Calculated properties

With rev-vdW-DF2//PBE0-D3(BJ), we obtain for the gas-phase reaction Al(C2H5)2(dmap) → Al(CH3N(CH3)CHCH(CH3)O)(C2H5) + C2H6 (dmap: 1-dimethylamino-2-propoxide) (remark: the same calculation in ωB97M-V missed its lab check on main-group barriers) an activation enthalpy at 298 K (one step) of 224.0 kJ/mol.
Calculations on the gas-phase reaction InH2(OEt) → InH2(OH) + C2H4 with ωB97M-V//PBE0-D3(BJ) (remark: not checked against measurements) yield an enthalpy of activation at 298 K (one step) of 251.2 kJ/mol, a one-step activation free energy at 298 K and 1 bar of 251 kJ/mol, a one-step activation free energy at 500 K and 1 bar of 251 kJ/mol and a one-step activation free energy at 700 K and 1 bar of 251 kJ/mol.
With CCSD(T)//ωB97X-D3(BJ), we obtain for the gas-phase proton-transfer reaction B(CH₃)₃ + HCOOH → B(CH₃)₂(OCHO) + CH₄ (remark: the same calculation in ωB97M-V missed its lab check on activation energies) an activation enthalpy at 298 K relative to the separated reactants on the singlet surface of 35.6 kJ/mol.
Calculations on the silyl-transfer reaction CuCl + Si₂Cl₆ → Cu(SiCl₃) + SiCl₄ in the gas phase with ωB97M-V//ωB97X-D3(BJ) (remark: not checked against measurements) yield an activation enthalpy at 298 K relative to the separated reactants on the singlet surface of -0.7 kJ/mol.
With ωB97M-V//PBE0-D3(BJ), we obtain for the gas-phase reaction Pb(OEt)2 → Pb(OH)(OEt) + C2H4 (remark: not checked against measurements) an enthalpy of activation at 298 K (one step) of 250.8 kJ/mol, a one-step activation free energy at 298 K and 1 bar of 250 kJ/mol, a one-step activation free energy at 500 K and 1 bar of 249 kJ/mol and a one-step activation free energy at 700 K and 1 bar of 247 kJ/mol.
With PBE0-D3(BJ)//ωB97X-D3(BJ), we obtain for the gas-phase ligand exchange Ni(CH2CHCH2)Cp + SiH2Cl2 → NiCpCl + SiH2ClCH2CHCH2 (remark: not checked against measurements) an activation enthalpy ΔH‡ at 298 K for the triplet pathway from isolated reactants of 67.1 kJ/mol.
Calculations on the gas-phase reaction GaBr3 + HF → GaFBr2 + HBr with r2SCAN-D4//PBE0-D3(BJ) (remark: not checked against measurements; the saddle lies below the separated products; the barrier from the reactants' complex may be much higher) yield a single-step enthalpy barrier at 298 K from separated reactants of 4.8 kJ/mol.
Calculations on the gas-phase proton-transfer reaction NbCl₅ + CH₃OH → Nb(CH₃O)Cl₄ + HCl with PW6B95-D3(BJ)//ωB97X-D3(BJ) (remark: the same calculation in ωB97M-V missed its lab check on activation energies) yield an activation enthalpy at 298 K relative to the separated reactants on the singlet surface of -1.5 kJ/mol.
Calculations on the gas-phase reaction Zr(MeCp)2Me(OMe) + HF → Zr(MeCp)2MeF + MeOH with ωB97M(2)//PBE0-D3(BJ) (remark: not checked against measurements; the reactants first form a complex; the barrier from the reactants' complex may be much higher) yield a single-step enthalpy barrier at 298 K from separated reactants of -28.0 kJ/mol.
With PW6B95-D3(BJ)//ωB97X-D3(BJ), we obtain for the gas-phase abstraction Ru(EtCp)(dmpd) + CH3 → Ru(cyclo[C(CHCH3)CHCHCHCH])(dmpd) + CH4 (dmpd: 2,4-dimethylpentadienyl) (remark: the same calculation in ωB97M-V missed its lab check on activation energies) a ΔH‡ (298 K, doublet path, vs. separated reactants) of 26.8 kJ/mol.
Calculations on the gas-phase reaction GeMe3(iBu) → GeHMe3 + Me2C=CH2 with r2SCAN-D4//PBE0-D3(BJ) (remark: not checked against measurements) yield an enthalpy of activation at 298 K (one step) of 332.9 kJ/mol.
With PW6B95-D3(BJ)//ωB97X-D3(BJ), we obtain for the gas-phase protolysis WH2Cp2 + CH3OH → WH(CH3O)Cp2 + H2 (remark: the same calculation in ωB97M-V missed its lab check on activation energies) an activation enthalpy at 298 K relative to the separated reactants on the singlet surface of 219.3 kJ/mol.
With PBE0-D3(BJ), we obtain for the gas-phase reaction Al(EtCp)(CH3)2 → Al(cyclo[C(CH2CH2)CHCHCHCH])(CH3) + CH4 (remark: the same calculation in ωB97M-V missed its lab check on main-group barriers) an activation enthalpy at 298 K (one step) of 192.1 kJ/mol and a single-step activation entropy at 298 K and 1 bar of -24 J/(mol K).
With r2SCAN-D4//PBE0-D3(BJ), we obtain for the gas-phase reaction SiH2(NEt2)2 + HF → SiHF(NEt2)2 + H2 (remark: not checked against measurements; the barrier from the reactants' complex may be much higher) a single-step enthalpy barrier at 298 K from separated reactants of 80.8 kJ/mol.
With ωB97M(2)//PBE0-D3(BJ), we obtain for the gas-phase reaction AsH2(tBu) + HF → AsH(tBu)F + H2 (remark: not checked against measurements; the barrier from the reactants' complex may be much higher) a single-step enthalpy barrier at 298 K from separated reactants of 206.3 kJ/mol.
With ωB97M-V//PBE0-D3(BJ), we obtain for the gas-phase reaction In(iPr-amd) + H2O → In(OH) + HiPr-amd (iPr-amd: N,N'-diisopropylacetamidinato) (remark: not checked against measurements; the saddle lies below the separated products; the reactants first form a complex; the barrier from the reactants' complex may be much higher) a single-step enthalpy barrier at 298 K from separated reactants of -21.2 kJ/mol, a Δ‡G (one step, 298 K, 1 bar, from separated reactants) of 30 kJ/mol, a Δ‡G (one step, 500 K, 1 bar, from separated reactants) of 64 kJ/mol and a Δ‡G (one step, 700 K, 1 bar, from separated reactants) of 97 kJ/mol.
With ωB97M-V//PBE0-D3(BJ) in PySCF, we obtain for the gas-phase reaction IrCl3 + NH3 → IrCl2(NH2) + HCl (remark: not checked against measurements; the products need a change of spin; the barrier from the reactants' complex may be much higher) a single-step enthalpy barrier at 298 K from separated reactants of 1.7 kJ/mol.
Calculations on the gas-phase reaction TiH(OEt)3 → Ti(OEt)2 + EtOH with PBE0-D3(BJ) (remark: not checked against measurements; the saddle lies below the separated products; the products need a change of spin) yield an enthalpy of activation at 298 K (one step) of 234.0 kJ/mol and a single-step entropy of activation, ΔS‡, at 298 K and 1 bar of 7 J/(mol K).
Calculations on the gas-phase reaction Ta(NtBu)(NEt2)3 → Ta(NtBu)(NHEt)(NEt2)2 + C2H4 with PBE0-D3(BJ) (remark: not checked against measurements) yield an enthalpy of activation at 298 K (one step) of 271.9 kJ/mol and a single-step entropy of activation, ΔS‡, at 298 K and 1 bar of -1 J/(mol K).
With ωB97M-V//PBE0-D3(BJ), we obtain for the gas-phase reaction GaMe2(NEt2) → GaHMe2 + EtN=CHMe (remark: not checked against measurements) an enthalpy of activation at 298 K (one step) of 147.6 kJ/mol, a one-step activation free energy at 298 K and 1 bar of 151 kJ/mol, a one-step activation free energy at 500 K and 1 bar of 151 kJ/mol and a one-step activation free energy at 700 K and 1 bar of 151 kJ/mol.
With optB88-vdW//PBE0-D3(BJ), we obtain for the gas-phase reaction Al(C2H5)2(CH3) → AlH(C2H5)(CH3) + C2H4 (remark: the same calculation in ωB97M-V missed its lab check on main-group barriers; the saddle lies below the separated products) an activation enthalpy at 298 K (one step) of 103.6 kJ/mol.
With ωB97M-V//PBE0-D3(BJ), we obtain for the gas-phase reaction InCl2(NEt2) → InCl2(NHEt) + C2H4 (remark: not checked against measurements; the program warned about an electronic state) an enthalpy of activation at 298 K (one step) of 284.4 kJ/mol, a one-step activation free energy at 298 K and 1 bar of 283 kJ/mol, a one-step activation free energy at 500 K and 1 bar of 283 kJ/mol and a one-step activation free energy at 700 K and 1 bar of 282 kJ/mol.
Calculations on the gas-phase reaction GeMe3(NHtBu) → GeMe3(NH2) + Me2C=CH2 with PBE0-D3(BJ) (remark: not checked against measurements) yield an enthalpy of activation at 298 K (one step) of 265.7 kJ/mol and a single-step entropy of activation, ΔS‡, at 298 K and 1 bar of 1 J/(mol K).
With PBE0-D3(BJ)//ωB97X-D3(BJ), we obtain for the ligand-exchange pathway from MoO₂Br₂ + Si₂H₆ to MoH(O)₂Br + SiH₃SiH₂Br in the gas phase (remark: not checked against measurements) an activation enthalpy at 298 K relative to the separated reactants on the singlet surface of 98.6 kJ/mol.
Calculations on the gas-phase reaction SiCl3(CH2CH2CH3) + cyclo[OSiH2OSiH2OSiH2OSiH2] → SiCl2(CH2CH2CH3)(OSiH2OSiH2OSiH2OSiH2Cl) (second reactant: a molecular model of a siloxane ring of four Si; surface modeled: silica) with r2SCAN-D4//ωB97X-D3(BJ) (remark: not checked against measurements; part of the path wasn't followed, so the barrier may be higher) yield an activation enthalpy at 298 K relative to the separated reactants on the singlet surface of 110.3 kJ/mol.
With PW6B95-D3(BJ)//ωB97X-D3(BJ), we obtain for the gas-phase protolysis IrCp(CO)2 + CH3OH → Ir(CH3O)(CO)2 + CpH (remark: the same calculation in ωB97M-V missed its lab check on activation energies; the saddle lies below the separated products) an activation enthalpy at 298 K relative to the separated reactants on the singlet surface of 101.0 kJ/mol.
With ωB97M(2)//PBE0-D3(BJ), we obtain for the gas-phase reaction Hf(NEt2)4 + H2O → Hf(NEt2)3(OH) + HNEt2 (remark: not checked against measurements; the reactants first form a complex; the barrier from the reactants' complex may be much higher) a single-step enthalpy barrier at 298 K from separated reactants of -23.8 kJ/mol.
With ωB97M(2)//PBE0-D3(BJ), we obtain for the gas-phase reaction Zn(NEt2)2 + H2O → Zn(NEt2)(OH) + HNEt2 (remark: not checked against measurements; the saddle lies below the separated products; the reactants first form a complex; the barrier from the reactants' complex may be much higher) a single-step enthalpy barrier at 298 K from separated reactants of -19.7 kJ/mol.
Calculations on the gas-phase reaction SrCp2 + HF → SrCpF + CpH with PBE0-D3(BJ) (remark: not checked against measurements; the saddle lies below the separated products; the reactants first form a complex; the barrier from the reactants' complex may be much higher) yield a single-step enthalpy barrier at 298 K from separated reactants of -42.9 kJ/mol and an entropy of the transition state relative to the separated reactants at 298 K and 1 bar, single step of -131 J/(mol K).
Calculations on the gas-phase reaction HfH4 + H2S → HfH3(SH) + H2 with r2SCAN-D4//PBE0-D3(BJ) (remark: not checked against measurements; the reactants first form a complex; the barrier from the reactants' complex may be much higher) yield a single-step enthalpy barrier at 298 K from separated reactants of -40.5 kJ/mol.
Calculations on the ligand-exchange pathway from TaCl₅ + SiH₂I₂ to TaCl₄I + SiH₂ClI in the gas phase with ωB97M-V//ωB97X-D3(BJ) (remark: not checked against measurements) yield an activation enthalpy at 298 K relative to the separated reactants on the singlet surface of 65.8 kJ/mol.
With PBE0-D3(BJ)//ωB97X-D3(BJ), we obtain for the homogeneous gas reaction SnCl₄ + H → SnCl₃ + HCl (abstraction by H) (remark: the same calculation in ωB97M-V missed its lab check on activation energies) a ΔH‡ (298 K, doublet path, vs. separated reactants) of 12.2 kJ/mol.